DFT results

Formula & Space group & Method & Result \\
\hline
As$_{2}$P & Cm, No. 8 & r²SCAN+rVV10 & effective electron mass at 6° to the a* axis 0.21 mₑ; electron mass parallel to the b-axis 0.37 mₑ; electron effective mass in a direction tilted 6 degrees from the c axis 0.85 mₑ \\
ordered Ba$_{0.2}$Ca$_{0.8}$Se & C2/m, No. 12 & r²SCAN+rVV10 & electron mass parallel to the b-axis 0.36 mₑ; electron effective mass at 2° from [10$\bar{1}$] 0.37 mₑ; electron effective mass at 21° from [101] 0.56 mₑ \\
CaMoON2 & P1 & DFT-r2SCAN & electron effective mass at 5° from the a axis 0.42 mₑ; electron effective mass at 4° from [1$\bar{1}$$\bar{1}$] 0.79 mₑ; effective mass of electrons (27° from the normal to the a–c plane) 10 mₑ \\
Mn$_{2}$SiSe$_{4}$ olivine & - & DFT-r2SCAN & electron mass parallel to the b-axis 0.54 mₑ; electron mass parallel to the c-axis 0.77 mₑ; m$_{e}$* along a 0.82 mₑ \\
Na$_{2}$Pb$_{2}$InBr$_{7}$ & Imm2, No. 44 & r²SCAN+rVV10 & m$_{e}$* along a 0.12 mₑ; electron mass parallel to the c-axis 0.80 mₑ \\
Cs$_{2}$GaTiCl$_{6}$ & Immm, No. 71 & r²SCAN+U+rVV10 & electron mass parallel to the b-axis 18 mₑ \\
GaRhO$_{3}$ & Cmc2$_{1}$, No. 36 & r²SCAN+rVV10 & m$_{e}$* along a 2.5 mₑ; electron mass parallel to the c-axis 4.1 mₑ; electron mass parallel to the b-axis 6.2 mₑ \\
K3Sr2US6 & C2/m & r²SCAN+rVV10 & electron mass parallel to the b-axis 6.3 mₑ; electron effective mass at 9° from [101] 6.9 mₑ; electron effective mass at 6° from [10$\bar{1}$] 8.9 mₑ \\
K$_{2}$TlAcO$_{4}$ & P2/m, No. 10 & DFT-r2SCAN & electron mass parallel to the b-axis 0.32 mₑ; electron effective mass at 2° from the a axis 0.33 mₑ; electron effective mass in a direction tilted 2 degrees from the perpendicular to the ab plane 0.46 mₑ \\
HgCoPuO$_{6}$ & P$\bar{3}$1c, No. 163 & r²SCAN+U & effective mass of conduction electrons within the a–b plane 5.4 mₑ; electron mass parallel to the c-axis 7.4 mₑ \\
Li$_{4}$Co$_{3}$MnO$_{8}$ & P$\bar{1}$, No. 2 & r²SCAN+U & electron effective mass at 2° from [1$\bar{1}$0] 1.3 mₑ; electron effective mass at 29° from the a axis 3.4 mₑ; electron effective mass in a direction tilted 6 degrees from the perpendicular to the ab plane 14 mₑ \\
Ca$_{3}$Si$_{2}$O$_{6}$(OH)$_{2}$·2H$_{2}$O & Cc, No. 9 & DFT-r2SCAN & electron effective mass in a direction tilted 11 degrees from the perpendicular to the ab plane 0.47 mₑ; electron mass transverse to that direction 0.49 mₑ \\
CaCuGe$_{2}$O$_{6}$ & P2$_{1}$/c, No. 14 & DFT-r2SCAN & electron mass parallel to the c-axis 19 mₑ \\
C$_{10}$H$_{10}$CuN$_{2}$O$_{4}$ & P$\bar{1}$, No. 2 & r²SCAN+rVV10 & electron effective mass at 4° from the a axis 37 mₑ \\
LaFe2SnO6 & P1 & r²SCAN+U & electron effective mass at 8° from [1$\bar{1}$0] 0.98 mₑ; electron effective mass at 8° from [110] 0.99 mₑ; m$_{e}$* (⊥ ab) 7.1 mₑ \\
NaAgGaF6 & P42nm & DFT-r2SCAN & effective mass of conduction electrons within the a–b plane 13 mₑ \\